compound & symmetry & method & electronic density of states N(EF) with SO coupling [per eV per atom] \\
\hline
Ac1 Ba3 Ir2 O9 & P63/mmc & r2SCAN & 0.45 \\
Ba2GaZrTe5 & Cmc21 & r2SCAN+rVV10 & 0.32 \\
Lu5Tl3 & P63/mcm & r2SCAN & 0.91 \\
K2 Rb1 Sb3 Sn1 & Cm & r2SCAN+rVV10 & 0.016 \\